Simulation summary

Q: What does r²SCAN+rVV10 give for GaBNAs (P-6m2) (pressurized to 0.5 GPa)?
A: The volume is 17.1 Å³/atom.

Task: estimate the r²SCAN+rVV10 result for zirconium chromium nitride (Zr4Cr3N7) (C2/m) (remark: doubtful: it includes the strain energy of another functional's geometry).
Answer: energy of formation -1.50 eV/atom

Task: estimate the r2SCAN meta-GGA result for Cd4Se2STe (Pmm2) (uniaxially strained by +1.5% along [100]).
Answer: energy relative to the unstrained cell 0.818 meV/atom and uniaxial stress, positive in tension 0.653 GPa

Task: estimate the HSEsol result for tetragonal SiS2 (I-42d).
Answer: calculated smallest direct gap 4.010 eV

Q: What does rigid-ion Morse (force field) give for ordered Mg0.25Zn0.75O (I-42m) (biaxially strained by +1.5% in the (001) plane, cell otherwise fixed)?
A: The energy relative to the unstrained cell is 4.691 meV/atom and the mean in-plane stress, positive in tension is 4.106 GPa.

Q: What does DFT (PBE) give for MnP-type chromium phosphide ((100) in-plane biaxial strain of -3%)?
A: The longest distance from Cr to its first shell of neighbours is 2.365 Å and the strain normal to the (100) plane is 2.351 %.

Task: estimate the RPBE result for titanium carbide (Ti4C3) (R-3m) (remark: doubtful: it includes the strain energy of another functional's geometry).
Answer: energy of formation -0.55 eV/atom

Task: estimate the MACE-MPA-0 (machine-learned potential) result for scandium gallium aluminum nitride (ScGaAl2N4) (Pm).
Answer: shear modulus (Hill average) 76.53 GPa, Young's modulus (Hill average) 197.8 GPa, Poisson's ratio (Hill average) 0.292, longitudinal speed of sound in a polycrystal 8.128 km/s, transverse speed of sound in a polycrystal 4.406 km/s and elastic Debye temperature 642.4 K